Calculated properties

Task: estimate the r²SCAN+rVV10 result for a wurtzite AlN(0001) capacitor with short-circuited Pd(110) electrodes (MFM stack with abrupt interfaces, single-domain FE of 8 cation layers, FCC palladium strained to the FE lattice, first layer at the contact with P directed away from the metal) (remark: not checked against measurements).
Answer: average Bader charge of the cations in cation plane 1 2.39 e, average Bader charge of the cations in cation plane 2 2.40 e, average Bader charge of the cations in cation plane 3 2.40 e, average Bader charge of the cations in cation plane 4 2.40 e, average Bader charge of the cations in cation plane 5 2.40 e and average Bader charge of the cations in cation plane 6 2.40 e

Q: What does r²SCAN+rVV10 give for a tetragonal P4mm PbTiO3(001) ferroelectric capacitor with Pt(001) electrodes under short-circuit boundary conditions (17 cation planes thick, ending in TiO2, fcc Pt strained to fit the film, abrupt single-domain model, with Sn in place of all the outermost cations at its top interface, polarized toward the top interface, planes counted from the interface that the polarization points away from) (remark: not checked against measurements)?
A: The average Bader charge of the cations in cation plane 1 is 2.23 e, the average Bader charge of the cations in cation plane 2 is 1.43 e, the average Bader charge of the cations in cation plane 3 is 2.27 e, the average Bader charge of the cations in cation plane 4 is 1.42 e, the average Bader charge of the cations in cation plane 5 is 2.28 e and the average Bader charge of the cations in cation plane 6 is 1.42 e.

Task: estimate the r²SCAN+rVV10 result for a shorted MIM capacitor with a wurtzite Al0.67Sc0.33N(0001) layer and SrIrO3(001) electrodes (SrO termination) (8 cation planes thick, ordered alloy with zigzag chains of the rarer cation, cubic perovskite SrIrO3 strained to fit the film, single domain, polarity named as it started, planes counted from the interface that the polarization points away from) (remark: not checked against measurements; the electrode is strained by up to 5.1%; the film didn't stay uniform, so its phase and any polarization are only the starting ones; an electrode reconstructed; an interface reacted).
Answer: average Bader charge of the cations in cation plane 1 2.20 e, average Bader charge of the cations in cation plane 2 2.22 e, average Bader charge of the cations in cation plane 3 2.23 e, average Bader charge of the cations in cation plane 4 2.23 e, average Bader charge of the cations in cation plane 5 2.23 e and average Bader charge of the cations in cation plane 6 2.23 e

Q: What does r²SCAN+rVV10 give for a zero-bias MIM junction of FE HfO2(001) (Pca2_1) with Ru(0001) on both sides (8 cation planes thick, hcp Ru strained to fit the film, abrupt single-domain model, polarization counted from cubic fluorite, planes counted from the interface that the polarization points away from) (remark: not checked against measurements; the electrode is strained by up to 6.4%)?
A: The average Bader charge of the cations in cation plane 1 is 2.57 e, the average Bader charge of the cations in cation plane 2 is 2.66 e, the average Bader charge of the cations in cation plane 3 is 2.65 e, the average Bader charge of the cations in cation plane 4 is 2.66 e, the average Bader charge of the cations in cation plane 5 is 2.66 e and the average Bader charge of the cations in cation plane 6 is 2.66 e.

Task: estimate the r²SCAN+rVV10 result for a shorted capacitor of polar (Pca21) Hf0.5Zr0.5O2 (001) between Ta-ended TaN(111) electrodes (8 cation planes thick, ordered alloy, rock-salt TaN strained to fit the film, abrupt single-domain model, polarization counted from cubic fluorite, polarized from bottom to top, with one O moved from the film's outermost layer into the electrode at the bottom interface, one per 79 Å², neutral cell, planes counted from the interface that the polarization points away from) (remark: not checked against measurements; an electrode reconstructed; the defect is spread over several sites).
Answer: average Bader charge of the cations in cation plane 1 2.35 e, average Bader charge of the cations in cation plane 2 2.66 e, average Bader charge of the cations in cation plane 3 2.67 e, average Bader charge of the cations in cation plane 4 2.67 e, average Bader charge of the cations in cation plane 5 2.67 e and average Bader charge of the cations in cation plane 6 2.67 e

Q: What does r²SCAN+rVV10 give for a wurtzite Al0.67Sc0.33N(0001) capacitor with short-circuited Mo(110) electrodes (10 cation planes thick, ordered alloy with zigzag chains of the rarer cation, bcc Mo strained to fit the film, abrupt single-domain model, planes counted from the interface that the polarization points away from) (remark: not checked against measurements)?
A: The average Bader charge of the cations in cation plane 1 is 2.18 e, the average Bader charge of the cations in cation plane 2 is 2.23 e, the average Bader charge of the cations in cation plane 3 is 2.23 e, the average Bader charge of the cations in cation plane 4 is 2.23 e, the average Bader charge of the cations in cation plane 5 is 2.23 e and the average Bader charge of the cations in cation plane 6 is 2.23 e.

Q: What does r²SCAN+rVV10 give for a shorted capacitor of tetragonal (P4mm) BaTiO3 (001) between Ag(001) electrodes (16 cation planes thick, ending in TiO2 below and BaO above, fcc Ag strained to fit the film, abrupt single-domain model, polarized toward the top interface, reached by spontaneous reversal from the opposite polarity, planes counted from the interface that the polarization points away from) (remark: not checked against measurements)?
A: The average Bader charge of the cations in cation plane 1 is 2.21 e, the average Bader charge of the cations in cation plane 2 is 1.56 e, the average Bader charge of the cations in cation plane 3 is 2.28 e, the average Bader charge of the cations in cation plane 4 is 1.56 e, the average Bader charge of the cations in cation plane 5 is 2.28 e and the average Bader charge of the cations in cation plane 6 is 1.56 e.

Task: estimate the r²SCAN+rVV10 result for a zero-bias MIM junction of FE Hf0.5Zr0.5O2(001) (Pca2_1) with W(110) on both sides (8 cation planes thick, ordered alloy, bcc W strained to fit the film, single domain, polarization counted from cubic fluorite, with Si in place of all the outermost cations at its top interface, polarized toward the top interface, planes counted from the interface that the polarization points away from) (remark: not checked against measurements).
Answer: average Bader charge of the cations in cation plane 1 2.43 e, average Bader charge of the cations in cation plane 2 2.67 e, average Bader charge of the cations in cation plane 3 2.67 e, average Bader charge of the cations in cation plane 4 2.67 e, average Bader charge of the cations in cation plane 5 2.67 e and average Bader charge of the cations in cation plane 6 2.67 e

Q: What does r²SCAN+rVV10 give for a zero-bias MIM junction of FE Hf0.5Zr0.5O2(001) (Pca2_1) with Ir(110) on both sides (abrupt monodomain MFM stack, ordered alloy of 8 cation layers, fcc Ir strained to the ferroelectric's lattice, P with respect to cubic fluorite, layers numbered from tail to head of P) (remark: not checked against measurements)?
A: The average Bader charge of the cations in cation plane 1 is 2.60 e, the average Bader charge of the cations in cation plane 2 is 2.67 e, the average Bader charge of the cations in cation plane 3 is 2.67 e, the average Bader charge of the cations in cation plane 4 is 2.67 e, the average Bader charge of the cations in cation plane 5 is 2.67 e and the average Bader charge of the cations in cation plane 6 is 2.67 e.

Q: What does r²SCAN+rVV10 give for a shorted parallel-plate capacitor made of (0001)-oriented WZ GaN and (111)-oriented, titanium-terminated TiC electrodes (d = 8 cation planes, B1-phase TiC strained to be commensurate with the film, one domain, abrupt junctions, P pointing toward higher plane numbers) (remark: not checked against measurements)?
A: The average Bader charge of the cations in cation plane 1 is 1.59 e, the average Bader charge of the cations in cation plane 2 is 1.61 e, the average Bader charge of the cations in cation plane 3 is 1.62 e, the average Bader charge of the cations in cation plane 4 is 1.62 e, the average Bader charge of the cations in cation plane 5 is 1.62 e and the average Bader charge of the cations in cation plane 6 is 1.62 e.

Q: What does r²SCAN+rVV10 give for a ferroelectric o-phase (Pca21) ZrO2 (111) layer between two grounded N-terminated WN (0001) contacts (film thickness 6 cation planes, NiAs-type WN electrodes strained to the film, sharp interfaces, single domain, cubic fluorite reference for P, plane index increasing in the direction of P) (remark: not checked against measurements; an electrode reconstructed)?
A: The average Bader charge of the cations in cation plane 1 is 2.67 e, the average Bader charge of the cations in cation plane 2 is 2.68 e, the average Bader charge of the cations in cation plane 3 is 2.69 e, the average Bader charge of the cations in cation plane 4 is 2.68 e, the average Bader charge of the cations in cation plane 5 is 2.69 e and the average Bader charge of the cations in cation plane 6 is 2.65 e.

Q: What does r²SCAN+rVV10 give for a zero-bias MIM junction of FE Hf0.5Zr0.5O2(111) (Pca2_1) with Ru(0001) on both sides (6 cation planes thick, ordered alloy, hcp Ru strained to fit the film, abrupt single-domain model, polarization counted from cubic fluorite, with 1/2 H added for each outermost cation at its top interface, polarized toward the top interface, planes counted from the interface that the polarization points away from) (remark: not checked against measurements)?
A: The average Bader charge of the cations in cation plane 1 is 2.57 e, the average Bader charge of the cations in cation plane 2 is 2.67 e, the average Bader charge of the cations in cation plane 3 is 2.67 e, the average Bader charge of the cations in cation plane 4 is 2.67 e, the average Bader charge of the cations in cation plane 5 is 2.67 e and the average Bader charge of the cations in cation plane 6 is 2.55 e.

Task: estimate the r²SCAN+rVV10 result for a zero-bias MIM junction of FE Hf0.5Zr0.5O2(001) (Pca2_1) with Mo(110) on both sides (8 cation planes thick, ordered alloy, bcc Mo strained to fit the film, abrupt single-domain model, polarization counted from cubic fluorite, polarized from bottom to top, with one O vacancy between cation planes 7 and 8 from the bottom, on a site that is fourfold in the bulk, one per 79 Å², neutral cell, planes counted from the interface that the polarization points away from) (remark: not checked against measurements).
Answer: average Bader charge of the cations in cation plane 1 2.45 e, average Bader charge of the cations in cation plane 2 2.67 e, average Bader charge of the cations in cation plane 3 2.67 e, average Bader charge of the cations in cation plane 4 2.67 e, average Bader charge of the cations in cation plane 5 2.67 e and average Bader charge of the cations in cation plane 6 2.67 e

Task: estimate the r²SCAN+rVV10 result for a shorted capacitor of wurtzite Al0.67Sc0.33N (0001) between B-ended ZrB2(0001) electrodes (8 cation planes thick, ordered alloy with zigzag chains of the rarer cation, AlB2-type ZrB2 strained to fit the film, abrupt single-domain model, planes counted from the interface that the polarization points away from) (remark: not checked against measurements).
Answer: average Bader charge of the cations in cation plane 1 2.22 e, average Bader charge of the cations in cation plane 2 2.23 e, average Bader charge of the cations in cation plane 3 2.23 e, average Bader charge of the cations in cation plane 4 2.23 e, average Bader charge of the cations in cation plane 5 2.23 e and average Bader charge of the cations in cation plane 6 2.23 e

Q: What does r²SCAN+rVV10 give for a shorted capacitor of wurtzite Al0.75Sc0.25N (0001) between N-ended TaN(111) electrodes (8 cation planes thick, ordered alloy with zigzag chains of the rarer cation, rock-salt TaN strained to fit the film, abrupt single-domain model, planes counted from the interface that the polarization points away from) (remark: not checked against measurements; an electrode reconstructed)?
A: The average Bader charge of the cations in cation plane 1 is 2.27 e, the average Bader charge of the cations in cation plane 2 is 2.26 e, the average Bader charge of the cations in cation plane 3 is 2.26 e, the average Bader charge of the cations in cation plane 4 is 2.26 e, the average Bader charge of the cations in cation plane 5 is 2.26 e and the average Bader charge of the cations in cation plane 6 is 2.26 e.

Q: What does r²SCAN+rVV10 give for a wurtzite AlN(0001) capacitor with short-circuited Pt(111) electrodes (MFM stack with abrupt interfaces, single-domain FE of 10 cation layers, FCC platinum strained to the FE lattice, first layer at the contact with P directed away from the metal) (remark: not checked against measurements; an electrode reconstructed)?
A: The average Bader charge of the cations in cation plane 1 is 2.40 e, the average Bader charge of the cations in cation plane 2 is 2.40 e, the average Bader charge of the cations in cation plane 3 is 2.40 e, the average Bader charge of the cations in cation plane 4 is 2.40 e, the average Bader charge of the cations in cation plane 5 is 2.40 e and the average Bader charge of the cations in cation plane 6 is 2.40 e.